DFT results

| Compound | Space group | System | Functional | Remark | Vacuum work function [eV] |
|---|---|---|---|---|---|
| Al4CuRu | R-3m | (11-20)-oriented surface, 4.1 Å film | DFT (r2SCAN) | - | 4.39 |
| ordered Zr0.5Ti0.5Si | Pmn21 | (100)-oriented surface, 7.5 Å film | DFT (PBE) | - | 3.71 |
| ordered ZrSeTe0.75S0.25 | - | free-standing 2D crystal | DFT (PBEsol) | doubtful | 4.99 |
| Zn3Mn | P63/mmc | (0001)-oriented surface, 8.7 Å film | vdW-DF | - | 4.03 |